LaAgIn5 (space group P4/mmm)
functional: isotropic Eliashberg theory in r2SCAN
Tc from the isotropic Eliashberg equations using r2SCAN with any SOC correction applied: 1.1 K

KSi₃As₃ (space group #55)
functional: a fit to the RPA's screening (on r2SCAN's bands)
range-separation parameter: 1.15 Å⁻¹

Y₂AuGa₃ (space group #156)
functional: GGA-PBEsol
rigidity modulus: 55 GPa
E: 136 GPa

Sc7Ni2S2 (space group Imm2)
functional: r²SCAN
volume: 18.7 Å³ per atom

KAg₂As₂ (space group #139)
functional: r2SCAN, with independent particles
extinction coefficient κ of the film at a wavelength of 193 nm: 1.64
n_film(193 nm): 1.62

Ta₃Al₂C (space group #213), element: Ta
functional: r2SCAN, with a core hole
mean Ta 4f7/2 core-level binding energy from core-hole calculations: 22.68 eV
range of Ta 4f7/2 core-level binding energies across sites: 0.00 eV

CuIn2Se4 (space group Fd-3m), (110) surface
functional: r2SCAN+rVV10
surface energy: 0.44 J m-2

BaV₃O₈ (space group #11), temperature: 300, grain: 50, mass of: Ba, mass: 20.0
functional: Boltzmann equation in r2SCAN+U, with Ba's mass set to 20
average frequency-normalised phonon broadening at 300 K from Boltzmann transport in r2SCAN+U with a modified mass for one element: 7.22 %
κC/(κP + κC) at T = 300 K (phonon BTE, r2SCAN+U, mass substitution on one element): 46.74 %
relative contribution of four-phonon processes to the scattering of heat-carrying modes at 300 K, from the r²SCAN+U Boltzmann transport equation with the atomic mass of one element modified: 30.9 %
phonon mean free path at 50% cumulative lattice thermal conductivity at 300 K (BTE, r2SCAN+U, one element's mass changed): 1.4 nm

LaAu₂Al₃ (space group #191)
functional: r²SCAN
300 K resistivity of 8-nm-wide square nanowires calculated with the r²SCAN functional: 25.7 μΩ-cm

FePd5 (space group Cmmm), (100) surface
functional: r²SCAN
surface energy: 1.80 J m-2

Y₃Se₄ (space group #65)
functional: r²SCAN
r2SCAN λ⟨ω²⟩ with spin-orbit correction where applied: 78 meV²
logarithmically averaged phonon energy ħω_log: 16.1 meV

Hf₄NiP (space group #124)
functional: r2SCAN, from the Fermi surface
⟨ħω_p⟩: 2.95 eV

Ag3VO4 (space group I-42m)
functional: r²SCAN
volumetric mass density: 6.00 g/cm³
signed distance to the hull of all other phases (positive above): 37 meV per atom
cohesive energy per atom: 4.29 eV per atom

VB (space group #62)
functional: r²SCAN
E_f: -0.91 eV per atom
experiment: VB (Cmcm): formation enthalpy = -138.49 kJ/mol (298 K)

Ti6O (space group P-31c)
functional: linear response in r2SCAN
electron-phonon coupling constant: 0.48

La3SnS6 (space group Cmc21)
functional: r2SCAN+rVV10
volume: 26.5 Å³ per atom

FeZrSbO₆ (space group #149), (112̄0)-oriented surface
functional: r²SCAN
surface energy: 1.32 J m-2

ScAl2B6 (space group P6/mmm)
functional: r²SCAN
E_f: -0.34 eV per atom

Ca₃Ir₂Ge₃ (space group #63)
functional: r²SCAN
E_f: -0.75 eV per atom

wurtzite GaN (space group P63mc)
functional: r2SCAN+rVV10
frequency of the lowest Γ-point optical mode: 141 cm-1
highest Γ-point phonon frequency including LO–TO splitting: 744 cm-1
mean wavenumber of the polar vibrational modes: 550 cm-1

K₃SiF₇ (space group #127)
functional: r2SCAN+rVV10
computed VBM–CBM gap: 7.22 eV

CuIn₂Se₃I (space group #8)
functional: r²SCAN
volumetric mass density: 5.36 g/cm³
signed distance to the hull of all other phases (positive above): 25 meV per atom
cohesive energy per atom: 3.09 eV per atom

Hg2PbGeP4 (space group I-4), temperature: 300
functional: Boltzmann equation in PET-MAD, on a structure that the potential relaxed and DFT didn't
mean phonon thermal conductivity κph at 300 K from the Peierls-Boltzmann equation with a learned interatomic potential: 2.80 W/(m·K)
phonon thermal conductivity in the direction of highest conductivity at 300 K from Boltzmann transport calculations with an ML potential: 2.92 W/(m·K)
lattice thermal conductivity along the least conductive direction at 300 K (BTE, machine-learned potential): 2.56 W/(m·K)
κL,max/κL,min at 300 K (MLIP, BTE): 1.14
mean lattice contribution to the thermal conductivity at 300 K with all elements monoisotopic (Boltzmann equation, machine-learnt potential): 2.82 W/(m·K)
avg. phonon linewidth/frequency (300 K, BTE, ML potential): 1.28 %

Ta₃NbB (space group #63)
functional: r2SCAN+rVV10
E_f: -0.34 eV per atom

Mg₂Pd₇Hg₃ (space group #139)
functional: r²SCAN
rigidity modulus: 41 GPa
E: 111 GPa

Y4Bi3Te (space group I4/mmm)
functional: GGA-PBEsol
net spin moment: 0.00 μ_B/atom

La₆WO₁₂ (space group #148)
functional: HSE06
computed minimum direct band gap: 4.75 eV
computed E_gap with SO coupling: 4.63 eV
volumetric mass density: 6.64 g/cm³
signed distance to the hull of all other phases (positive above): -7 meV per atom

Bi3PS2 (space group C2/c)
functional: r2SCAN+rVV10
ρλ product: 16.3 10⁻¹⁶ Ω m²
(ρλ)_min (best transport axis): 11.6 10⁻¹⁶ Ω m²
resistivity times electron mean free path along the axis where the product is largest: 21.9 10⁻¹⁶ Ω m²
charge-current spin polarization Pj (majority spin positive): 0.00 %

FeTiTe (space group F-43m)
functional: Boltzmann equation in r2SCAN
Wigner coherence term as a fraction of the total lattice thermal conductivity at 300 K (r2SCAN, Boltzmann transport): 0.48 %
ratio of maximum to minimum directional lattice thermal conductivity at 300 K from the Boltzmann transport equation with the r2SCAN functional: 1.00
lattice thermal conductivity along the least conductive direction at 300 K (BTE, r2SCAN): 24.16 W/(m·K)
average phonon linewidth-to-frequency ratio at 300 K from the Boltzmann transport equation with r2SCAN: 0.42 %
mean phonon thermal conductivity at 300 K calculated with the r2SCAN functional: 24.2 W/(m·K)

Ba₄In₂O (space group #141)
functional: r²SCAN
phonon mean free path at 50% cumulative lattice thermal conductivity at 300 K (BTE, r2SCAN): 5.2 nm
four-phonon contribution to the total scattering rate of heat-carrying phonons at 300 K (BTE, r2SCAN): 12.0 %

GaAs
functional: Boltzmann equation in the hybrid HSE06
κC/(κP + κC) at 300 K (phonon BTE, HSE06): 0.28 %
anisotropy factor κ_lat(max)/κ_lat(min) at T = 300 K from the BTE with the HSE06 hybrid functional: 1.00
lattice thermal conductivity along the least conductive direction at 300 K (BTE, HSE06): 45.05 W/(m·K)
HSE06-BTE average phonon linewidth normalized by frequency at 300 K: 0.48 %
average lattice thermal conductivity at 300 K (HSE06): 45.1 W/(m·K)
experiment: thermal conductivity = 0.46 W/(cm K) (high resistivity)

Ti4Os5Al (space group P4/mmm), (215) surface
functional: r²SCAN
surface energy: 3.30 J m-2